optB88-vdW//rev-vdW-DF2 gives HCl on Cl-precovered Mo(321) (9.0 Cl/nm²) (supercell area of 1.11 nm²) (remark: the same calculation in rev-vdW-DF2 missed its lab check on clean surfaces; an adsorbed state may be short-lived; it binds differently on the clean surface) a coverage-induced change in adsorption energy from the clean surface (positive if weaker) of 0.16 eV.

r²SCAN+rVV10//rev-vdW-DF2 predicts that H2 adsorbed on Ru(0001) precovered with 1.3 chd per nm² (1.59 nm² cell, chd: 1,3-cyclohexadiene) (remark: the same calculation in rev-vdW-DF2 missed its lab check on clean surfaces; it may split as it lands; the search may have missed a lower arrangement of the layer; the clean surface's cell may differ in width) has a coverage-induced change in adsorption energy from the clean surface (positive if weaker) of 0.04 eV.